Calculations on VBiCaO₅ [P2₁/c] with r2SCAN + SOC yield a magnitude of the valence-band spin splitting of 0.00 meV, a valence-band spin-splitting constant of 0.00 eV Å, a conduction band spin-splitting energy of 0.00 meV and a conduction band spin splitting parameter α_c of 0.00 eV Å.
With r2SCAN + SOC, we obtain for Y(SH)2I [P21/m] a magnitude of the valence-band spin splitting of 0.00 meV, a valence-band spin-splitting constant of 0.00 eV Å, a conduction band spin-splitting energy of 0.00 meV and a conduction band spin splitting parameter α_c of 0.00 eV Å.
Calculations on W₃TiRb₂O₁₂ [C2] with r2SCAN + SOC yield a magnitude of the valence-band spin splitting of 0.00 meV and a conduction band spin-splitting energy of 200 meV.
With r2SCAN + SOC, we obtain for Bi₂NaRbO₄ [C2] a magnitude of the valence-band spin splitting of 0.00 meV, a valence-band spin-splitting constant of 0.06 eV Å and a conduction band spin-splitting energy of 97 meV.
Calculations on C₁₇H₁₅BrO₃ [P-1] with r2SCAN + SOC yield a magnitude of the valence-band spin splitting of 0.00 meV, a valence-band spin-splitting constant of 0.00 eV Å, a conduction band spin-splitting energy of 0.00 meV and a conduction band spin splitting parameter α_c of 0.00 eV Å.
With r2SCAN + SOC, we obtain for Li₃N₂H₁₆B₃ [P2₁] a magnitude of the valence-band spin splitting of 0.00 meV and a conduction band spin-splitting energy of 0.00 meV.
Calculations on Sr2RhTaO6 [Fm-3m] with r2SCAN + SOC yield a magnitude of the valence-band spin splitting of 0.00 meV, a valence-band spin-splitting constant of 0.00 eV Å, a conduction band spin-splitting energy of 0.00 meV and a conduction band spin splitting parameter α_c of 0.00 eV Å.
Calculations on CePbF₆ [P2/c] with r2SCAN + SOC yield a magnitude of the valence-band spin splitting of 0.00 meV, a valence-band spin-splitting constant of 0.00 eV Å, a conduction band spin-splitting energy of 0.00 meV and a conduction band spin splitting parameter α_c of 0.00 eV Å.
With r2SCAN + SOC, we obtain for Ga₂H₃P₃O₉ [P6₃/m] a magnitude of the valence-band spin splitting of 0.00 meV, a valence-band spin-splitting constant of 0.00 eV Å, a conduction band spin-splitting energy of 0.00 meV and a conduction band spin splitting parameter α_c of 0.00 eV Å.
With r2SCAN + SOC, we obtain for Ba2CdBr6 [P21/c] a magnitude of the valence-band spin splitting of 0.00 meV, a valence-band spin-splitting constant of 0.00 eV Å, a conduction band spin-splitting energy of 0.00 meV and a conduction band spin splitting parameter α_c of 0.00 eV Å.
With r2SCAN + SOC, we obtain for ZrAg₃Br₇ [Cm] a magnitude of the valence-band spin splitting of 0.00 meV and a conduction band spin-splitting energy of 0.00 meV.
Calculations on GaHg₂NaCl₄ [P1] with r2SCAN + SOC yield a magnitude of the valence-band spin splitting of 4 meV and a conduction band spin-splitting energy of 59 meV.
With r2SCAN + SOC, we obtain for C₈H₈CdN₄S₂ [C2/c] a magnitude of the valence-band spin splitting of 0.00 meV, a valence-band spin-splitting constant of 0.00 eV Å, a conduction band spin-splitting energy of 0.00 meV and a conduction band spin splitting parameter α_c of 0.00 eV Å.
With r2SCAN + SOC, we obtain for Nb₃NaO₈ [Pmmn] a magnitude of the valence-band spin splitting of 0.00 meV, a valence-band spin-splitting constant of 0.00 eV Å, a conduction band spin-splitting energy of 0.00 meV and a conduction band spin splitting parameter α_c of 0.00 eV Å.
Calculations on PtTeIBr [P2₁/m] with r2SCAN + SOC yield a magnitude of the valence-band spin splitting of 0.00 meV, a valence-band spin-splitting constant of 0.00 eV Å, a conduction band spin-splitting energy of 0.00 meV and a conduction band spin splitting parameter α_c of 0.00 eV Å.
With r2SCAN + SOC, we obtain for Sr7Y6SF30 [R-3] a magnitude of the valence-band spin splitting of 0.00 meV, a valence-band spin-splitting constant of 0.00 eV Å, a conduction band spin-splitting energy of 0.00 meV and a conduction band spin splitting parameter α_c of 0.00 eV Å.
With r2SCAN + SOC, we obtain for C₆H₁₀N₄ [P2₁/c] a magnitude of the valence-band spin splitting of 0.00 meV, a valence-band spin-splitting constant of 0.00 eV Å, a conduction band spin-splitting energy of 0.00 meV and a conduction band spin splitting parameter α_c of 0.00 eV Å.
With r2SCAN + SOC, we obtain for PdCuBiTe₃ [P2₁2₁2₁] a magnitude of the valence-band spin splitting of 36 meV, a conduction band spin-splitting energy of 65 meV and a conduction band spin splitting parameter α_c of 1.3 eV Å.
With r2SCAN + SOC, we obtain for C₁₃H₉Cl₂N₅OS₂ [P-1] a magnitude of the valence-band spin splitting of 0.00 meV, a valence-band spin-splitting constant of 0.00 eV Å, a conduction band spin-splitting energy of 0.00 meV and a conduction band spin splitting parameter α_c of 0.00 eV Å.
Calculations on C₈H₁₀Br₃Cu₂NO₂ [P-1] with r2SCAN + SOC yield a magnitude of the valence-band spin splitting of 0.00 meV, a valence-band spin-splitting constant of 0.00 eV Å, a conduction band spin-splitting energy of 0.00 meV and a conduction band spin splitting parameter α_c of 0.00 eV Å.
With r2SCAN + SOC, we obtain for CdCsIBr₂ [P2₁/m] a magnitude of the valence-band spin splitting of 0.00 meV, a valence-band spin-splitting constant of 0.00 eV Å, a conduction band spin-splitting energy of 0.00 meV and a conduction band spin splitting parameter α_c of 0.00 eV Å.
Calculations on HgCa₂O₂Br₂ [C2/m] with r2SCAN + SOC yield a magnitude of the valence-band spin splitting of 0.00 meV, a valence-band spin-splitting constant of 0.00 eV Å, a conduction band spin-splitting energy of 0.00 meV and a conduction band spin splitting parameter α_c of 0.00 eV Å.
With r2SCAN + SOC, we obtain for MgLi₂GeS₄ [Pmn2₁] a magnitude of the valence-band spin splitting of 2 meV and a conduction band spin-splitting energy of 0.00 meV.
With r2SCAN + SOC, we obtain for Ca₃C₃Se [P1] a magnitude of the valence-band spin splitting of 0.00 meV and a conduction band spin-splitting energy of 0.00 meV.
With r2SCAN + SOC, we obtain for Ga₂TeSe₄ [I4/m] a magnitude of the valence-band spin splitting of 0.00 meV, a valence-band spin-splitting constant of 0.00 eV Å, a conduction band spin-splitting energy of 0.00 meV and a conduction band spin splitting parameter α_c of 0.00 eV Å.
With r2SCAN + SOC, we obtain for Rb₃AsSe₄ [Pnma] a magnitude of the valence-band spin splitting of 0.00 meV, a valence-band spin-splitting constant of 0.00 eV Å, a conduction band spin-splitting energy of 0.00 meV and a conduction band spin splitting parameter α_c of 0.00 eV Å.
With r2SCAN + SOC, we obtain for NaCsSiS₃ [P-1] a magnitude of the valence-band spin splitting of 0.00 meV, a valence-band spin-splitting constant of 0.00 eV Å, a conduction band spin-splitting energy of 0.00 meV and a conduction band spin splitting parameter α_c of 0.00 eV Å.
Calculations on AgYS₂ [I4₁md] with r2SCAN + SOC yield a magnitude of the valence-band spin splitting of 0.00 meV and a conduction band spin-splitting energy of 0.00 meV.
Calculations on C₁₄H₁₀O₄S₂ [C2/c] with r2SCAN + SOC yield a magnitude of the valence-band spin splitting of 0.00 meV, a valence-band spin-splitting constant of 0.00 eV Å, a conduction band spin-splitting energy of 0.00 meV and a conduction band spin splitting parameter α_c of 0.00 eV Å.
With r2SCAN + SOC, we obtain for MgSiO3 post-perovskite [Cmcm] a magnitude of the valence-band spin splitting of 0.00 meV, a valence-band spin-splitting constant of 0.00 eV Å, a conduction band spin-splitting energy of 0.00 meV and a conduction band spin splitting parameter α_c of 0.00 eV Å.
Calculations on InTe [C2/m] with r2SCAN + SOC yield a magnitude of the valence-band spin splitting of 0.00 meV, a valence-band spin-splitting constant of 0.00 eV Å, a conduction band spin-splitting energy of 0.00 meV and a conduction band spin splitting parameter α_c of 0.00 eV Å.
Calculations on BaAu(HF2)F4 [P-1] with r2SCAN + SOC yield a magnitude of the valence-band spin splitting of 0.00 meV, a valence-band spin-splitting constant of 0.00 eV Å, a conduction band spin-splitting energy of 0.00 meV and a conduction band spin splitting parameter α_c of 0.00 eV Å.